H2(ads) on surface-fluorinated α-phase Al2O3(0001) with 15.3 bridging F per 100 Å², coverage 0.73 per nm², intact / r2SCAN+rVV10 / shortest nonbonded H···Al distance between adsorbate H and surface Al 3.49 angstrom / largest Δr(H–H) upon adsorption 0.001 angstrom